When a surface Ti atom (bonded to 6 Si, and to 5 C of the adsorbate; 0.5 Å above the adsorbate-free surface's top heavy atom) beside intact adsorbed Pt(MeCp)Me3 on pristine C54 TiSi2(001) (coverage 0.64 × 10¹⁴ cm⁻²) is calculated with PBEsol ΔSCF on r2SCAN+rVV10 geometries (remark: its lab check passed, but had no case like this; the thin slab distorts; the surface is metastable, as it has a lower form; partly dissociated, with a bond stretched by over 18%; its calibration, in a metal, may not carry over; at best metastable, as a reacted form is lower), the EB(Ti 2p3/2) (EF = 0, calibrated to one experimental line) is 454.25 eV.
When Gd-substituted polar orthorhombic ZrO2 with Gd on 6.25% of cation sites and 1.56% of the O sites vacant to compensate it (Zr30Gd2O63 SQS (one configuration), (001) film, in-plane strain +1% biaxial, single domain, long axis labelled 1, polarization axis labelled 3 with its sense taken from the fluorite parent) is calculated with r2SCAN (remark: not checked against measurements), the stiffness coefficient C44 is 73 GPa, the stiffness coefficient C55 is 65 GPa and the stiffness coefficient C66 is 96 GPa.